When Al4P3N (space group P-43m, cubic) is calculated with PBE+D3 (remark: without LO-TO splitting), the maximum zone-center phonon frequency (no LO-TO splitting) is 514 cm-1.
When Sn2Au3Ni3 (space group R-3m, rhombohedral) ((11-20) biaxial strain, ε = +0.75%) is calculated with DFT (PBEsol), the mean density of states in a window of roughly ±0.2 eV centred on EF is 0.461 states/eV per atom, the energy difference ΔE with respect to the unstrained lattice is 0.377 meV/atom and the half-trace of the in-plane stress tensor (compression negative) is 0.449 GPa.
When zinc-blende AlAs (space group F-43m) (at 3 GPa) is calculated with DFT (PBEsol), the calculated band gap Eg is 1.27 eV. Measurements on AlAs (zincblende, F-43m) at ambient pressure find a band gap of 2.15 eV (300 K, indirect).
When Ta3Mo5 (space group Pmmm) (-1.5% biaxial strain in the (010) plane) is calculated with r2SCAN meta-GGA, the a is 3.160 Å, the b-axis lattice constant is 4.565 Å, the c-axis lattice parameter is 8.993 Å, the crystal density is 13.09 g cm⁻³, the average nearest-neighbour interatomic distance is 2.729 Å and the minimum distance from Ta to its nearest neighbors is 2.695 Å.